BaCaCu2P2 (P-3m1); DFT-r2SCAN; V$_{zz}$ at the Ba nucleus -11.7 ×10²¹ V/m²; asymmetry parameter of the electric field gradient at Ba 0.00; absolute value of eQV_zz/h at the barium nucleus 67.0 MHz; highest zero-field quadrupole resonance frequency of the Ba nuclei 33.5 MHz; V$_{zz}$ at the Ca nucleus -0.45 ×10²¹ V/m²; asymmetry parameter of the electric field gradient at Ca 0.00
Tl2CaO2 (R-3m); r2SCAN+rVV10; V$_{zz}$ at the O nucleus -0.34 ×10²¹ V/m²; asymmetry parameter of the electric field gradient at O 0.00; absolute value of eQV_zz/h at the oxygen nucleus 0.211 MHz; highest zero-field quadrupole resonance frequency of the O nuclei 0.063 MHz
CsPbYBr$_6$ (No. 149); r2SCAN+rVV10; V$_{zz}$ at the Cs nucleus -0.22 ×10²¹ V/m²; asymmetry parameter of the electric field gradient at Cs 0.00; absolute value of eQV_zz/h at the cesium nucleus 0.018 MHz; highest zero-field quadrupole resonance frequency of the Cs nuclei 0.004 MHz; V$_{zz}$ at the Pb nucleus 1.40 ×10²¹ V/m²; asymmetry parameter of the electric field gradient at Pb 0.00
MnRh$_3$Al$_2$ (No. 164); DFT-r2SCAN; V$_{zz}$ at the Mn nucleus -0.22 ×10²¹ V/m²; asymmetry parameter of the electric field gradient at Mn 0.00; absolute value of eQV_zz/h at the manganese nucleus 1.72 MHz; highest zero-field quadrupole resonance frequency of the Mn nuclei 0.516 MHz; V$_{zz}$ at the Al nucleus 0.22 ×10²¹ V/m²; asymmetry parameter of the electric field gradient at Al 0.00
RaFeIO6 (P312); DFT-r2SCAN; V$_{zz}$ at the Ra nucleus -32.7 ×10²¹ V/m²; asymmetry parameter of the electric field gradient at Ra 0.00; V$_{zz}$ at the Fe nucleus 2.50 ×10²¹ V/m²; asymmetry parameter of the electric field gradient at Fe 0.03; V$_{zz}$ at the I nucleus 0.26 ×10²¹ V/m²; asymmetry parameter of the electric field gradient at I 0.12
Hf$_4$NbIn$_3$ (No. 123); DFT-r2SCAN; V$_{zz}$ at the Nb nucleus 13.7 ×10²¹ V/m²; asymmetry parameter of the electric field gradient at Nb 0.00; absolute value of eQV_zz/h at the niobium nucleus 106 MHz; highest zero-field quadrupole resonance frequency of the Nb nuclei 17.7 MHz
AgMgPO$_4$ (No. 82); DFT-r2SCAN; V$_{zz}$ at the P nucleus -0.22 ×10²¹ V/m²; asymmetry parameter of the electric field gradient at P 0.00; V$_{zz}$ at the O nucleus 8.29 ×10²¹ V/m²; asymmetry parameter of the electric field gradient at O 0.43; absolute value of eQV_zz/h at the oxygen nucleus 5.13 MHz; highest zero-field quadrupole resonance frequency of the O nuclei 1.49 MHz
KTlSr2Cl6 (R3); r2SCAN+rVV10; V$_{zz}$ at the K nucleus 0.88 ×10²¹ V/m²; asymmetry parameter of the electric field gradient at K 0.00; absolute value of eQV_zz/h at the potassium nucleus 1.29 MHz; highest zero-field quadrupole resonance frequency of the K nuclei 0.643 MHz; V$_{zz}$ at the Tl nucleus 4.40 ×10²¹ V/m²; asymmetry parameter of the electric field gradient at Tl 0.00
Pr$_2$Pd$_2$In (No. 127); DFT-r2SCAN; V$_{zz}$ at the Pd nucleus 11.5 ×10²¹ V/m²; asymmetry parameter of the electric field gradient at Pd 0.45; absolute value of eQV_zz/h at the palladium nucleus 183 MHz; highest zero-field quadrupole resonance frequency of the Pd nuclei 52.9 MHz; V$_{zz}$ at the In nucleus 6.67 ×10²¹ V/m²; asymmetry parameter of the electric field gradient at In 0.00
Rb3AgF6 (P21/c); DFT-r2SCAN; V$_{zz}$ at the Ag nucleus 0.48 ×10²¹ V/m²; asymmetry parameter of the electric field gradient at Ag 0.65
Zr$_2$WAl$_3$ (No. 166); DFT-r2SCAN; V$_{zz}$ at the Zr nucleus 6.11 ×10²¹ V/m²; asymmetry parameter of the electric field gradient at Zr 0.00; absolute value of eQV_zz/h at the zirconium nucleus 26.0 MHz; highest zero-field quadrupole resonance frequency of the Zr nuclei 7.81 MHz; V$_{zz}$ at the W nucleus 15.8 ×10²¹ V/m²; asymmetry parameter of the electric field gradient at W 0.00
Ni$_4$Cu$_3$Ge (No. 51); DFT-r2SCAN; V$_{zz}$ at the Ge nucleus -3.13 ×10²¹ V/m²; asymmetry parameter of the electric field gradient at Ge 0.18; absolute value of eQV_zz/h at the germanium nucleus 14.8 MHz; highest zero-field quadrupole resonance frequency of the Ge nuclei 2.47 MHz
Cs$_3$Ca$_2$MgCl$_9$ (No. 164); r2SCAN+rVV10; V$_{zz}$ at the Ca nucleus -0.079 ×10²¹ V/m²; asymmetry parameter of the electric field gradient at Ca 0.00; absolute value of eQV_zz/h at the calcium nucleus 0.078 MHz; highest zero-field quadrupole resonance frequency of the Ca nuclei 0.017 MHz; V$_{zz}$ at the Mg nucleus 0.039 ×10²¹ V/m²; asymmetry parameter of the electric field gradient at Mg 0.00
LaCuSb$_2$ (No. 129); r2SCAN+rVV10; V$_{zz}$ at the La nucleus 1.19 ×10²¹ V/m²; asymmetry parameter of the electric field gradient at La 0.00; absolute value of eQV_zz/h at the lanthanum nucleus 5.95 MHz; highest zero-field quadrupole resonance frequency of the La nuclei 1.28 MHz; V$_{zz}$ at the Cu nucleus -0.16 ×10²¹ V/m²; asymmetry parameter of the electric field gradient at Cu 0.00
FrLi2At3 (Cmcm); r2SCAN+rVV10; V$_{zz}$ at the Fr nucleus 5.58 ×10²¹ V/m²; asymmetry parameter of the electric field gradient at Fr 0.67; V$_{zz}$ at the Li nucleus -0.045 ×10²¹ V/m²; asymmetry parameter of the electric field gradient at Li 0.81; absolute value of eQV_zz/h at the lithium nucleus 0.044 MHz; highest zero-field quadrupole resonance frequency of the Li nuclei 0.024 MHz
K4SbBr (C2/c); r2SCAN+rVV10; V$_{zz}$ at the Sb nucleus 6.45 ×10²¹ V/m²; asymmetry parameter of the electric field gradient at Sb 0.25; absolute value of eQV_zz/h at the antimony nucleus 84.7 MHz; highest zero-field quadrupole resonance frequency of the Sb nuclei 25.1 MHz; V$_{zz}$ at the Br nucleus -0.47 ×10²¹ V/m²; asymmetry parameter of the electric field gradient at Br 0.25
Ti$_4$GaN$_2$ (No. 63); DFT-r2SCAN; V$_{zz}$ at the Ga nucleus 4.68 ×10²¹ V/m²; asymmetry parameter of the electric field gradient at Ga 0.02; absolute value of eQV_zz/h at the gallium nucleus 19.4 MHz; highest zero-field quadrupole resonance frequency of the Ga nuclei 9.69 MHz; V$_{zz}$ at the N nucleus -0.84 ×10²¹ V/m²; asymmetry parameter of the electric field gradient at N 0.56
Zr3Mn2Al (P4/mmm); DFT-r2SCAN; V$_{zz}$ at the Mn nucleus -1.06 ×10²¹ V/m²; asymmetry parameter of the electric field gradient at Mn 0.00; absolute value of eQV_zz/h at the manganese nucleus 8.45 MHz; highest zero-field quadrupole resonance frequency of the Mn nuclei 2.54 MHz; V$_{zz}$ at the Al nucleus -2.09 ×10²¹ V/m²; asymmetry parameter of the electric field gradient at Al 0.00
Fe$_2$MnGa (No. 139); DFT-r2SCAN; V$_{zz}$ at the Fe nucleus 3.41 ×10²¹ V/m²; asymmetry parameter of the electric field gradient at Fe 0.00; V$_{zz}$ at the Mn nucleus -5.71 ×10²¹ V/m²; asymmetry parameter of the electric field gradient at Mn 0.00; absolute value of eQV_zz/h at the manganese nucleus 45.6 MHz; highest zero-field quadrupole resonance frequency of the Mn nuclei 13.7 MHz
Mg$_2$NiIr$_3$Sn$_4$ (No. 115); DFT-r2SCAN; V$_{zz}$ at the Mg nucleus 1.63 ×10²¹ V/m²; asymmetry parameter of the electric field gradient at Mg 0.06; absolute value of eQV_zz/h at the magnesium nucleus 7.86 MHz; highest zero-field quadrupole resonance frequency of the Mg nuclei 2.36 MHz; V$_{zz}$ at the Ni nucleus 0.71 ×10²¹ V/m²; asymmetry parameter of the electric field gradient at Ni 0.00
Rb2Pa2UTe6 (C2/m, #12); r2SCAN+rVV10; V$_{zz}$ at the Rb nucleus -3.00 ×10²¹ V/m²; asymmetry parameter of the electric field gradient at Rb 0.09; absolute value of eQV_zz/h at the rubidium nucleus 9.67 MHz; highest zero-field quadrupole resonance frequency of the Rb nuclei 4.84 MHz
ScP (P63/mmc); DFT-r2SCAN; V$_{zz}$ at the Sc nucleus -1.15 ×10²¹ V/m²; asymmetry parameter of the electric field gradient at Sc 0.00; absolute value of eQV_zz/h at the scandium nucleus 6.11 MHz; highest zero-field quadrupole resonance frequency of the Sc nuclei 1.31 MHz
ScNi2B2 (I4/mmm); DFT-r2SCAN; V$_{zz}$ at the Sc nucleus -0.88 ×10²¹ V/m²; asymmetry parameter of the electric field gradient at Sc 0.00; absolute value of eQV_zz/h at the scandium nucleus 4.66 MHz; highest zero-field quadrupole resonance frequency of the Sc nuclei 0.999 MHz; V$_{zz}$ at the Ni nucleus -0.48 ×10²¹ V/m²; asymmetry parameter of the electric field gradient at Ni 0.00
L12 TiIr3 (Pm-3m); DFT-r2SCAN; V$_{zz}$ at the Ti nucleus 0.00 ×10²¹ V/m²
Rb$_2$Pb$_2$Te$_2$S (No. 12); r2SCAN+rVV10; V$_{zz}$ at the Rb nucleus 5.11 ×10²¹ V/m²; asymmetry parameter of the electric field gradient at Rb 0.66; absolute value of eQV_zz/h at the rubidium nucleus 16.5 MHz; highest zero-field quadrupole resonance frequency of the Rb nuclei 8.84 MHz; V$_{zz}$ at the Pb nucleus 12.3 ×10²¹ V/m²; asymmetry parameter of the electric field gradient at Pb 0.75
VSe2 (R-3m); r2SCAN+rVV10; V$_{zz}$ at the V nucleus -3.89 ×10²¹ V/m²; asymmetry parameter of the electric field gradient at V 0.00; absolute value of eQV_zz/h at the vanadium nucleus 4.89 MHz; highest zero-field quadrupole resonance frequency of the V nuclei 1.05 MHz; V$_{zz}$ at the Se nucleus -10.0 ×10²¹ V/m²; asymmetry parameter of the electric field gradient at Se 0.00
Tb2Ni2In (Cmmm); DFT-r2SCAN; V$_{zz}$ at the Ni nucleus 5.38 ×10²¹ V/m²; asymmetry parameter of the electric field gradient at Ni 0.62; absolute value of eQV_zz/h at the nickel nucleus 21.1 MHz; highest zero-field quadrupole resonance frequency of the Ni nuclei 11.2 MHz; V$_{zz}$ at the In nucleus -11.9 ×10²¹ V/m²; asymmetry parameter of the electric field gradient at In 0.21
LiPaSn2S5 (Cmc21); r2SCAN+rVV10; V$_{zz}$ at the Li nucleus -0.125 ×10²¹ V/m²; asymmetry parameter of the electric field gradient at Li 0.70; absolute value of eQV_zz/h at the lithium nucleus 0.121 MHz; highest zero-field quadrupole resonance frequency of the Li nuclei 0.065 MHz
Pt$_2$AgAu (No. 12); DFT-r2SCAN; V$_{zz}$ at the Ag nucleus 4.53 ×10²¹ V/m²; asymmetry parameter of the electric field gradient at Ag 0.12
CsSi3As3 (Pbam); r2SCAN+rVV10; V$_{zz}$ at the Cs nucleus -8.60 ×10²¹ V/m²; asymmetry parameter of the electric field gradient at Cs 0.71; absolute value of eQV_zz/h at the cesium nucleus 0.714 MHz; highest zero-field quadrupole resonance frequency of the Cs nuclei 0.145 MHz
LaYCo$_3$ (No. 63); DFT-r2SCAN; V$_{zz}$ at the La nucleus -9.28 ×10²¹ V/m²; asymmetry parameter of the electric field gradient at La 0.17; absolute value of eQV_zz/h at the lanthanum nucleus 46.2 MHz; highest zero-field quadrupole resonance frequency of the La nuclei 9.88 MHz; V$_{zz}$ at the Y nucleus -2.95 ×10²¹ V/m²; asymmetry parameter of the electric field gradient at Y 0.14
Rb$_2$PbAs$_2$O$_7$ (No. 15); DFT-r2SCAN; V$_{zz}$ at the Rb nucleus 2.58 ×10²¹ V/m²; asymmetry parameter of the electric field gradient at Rb 0.97; absolute value of eQV_zz/h at the rubidium nucleus 8.33 MHz; highest zero-field quadrupole resonance frequency of the Rb nuclei 4.78 MHz; V$_{zz}$ at the Pb nucleus 9.59 ×10²¹ V/m²; asymmetry parameter of the electric field gradient at Pb 0.32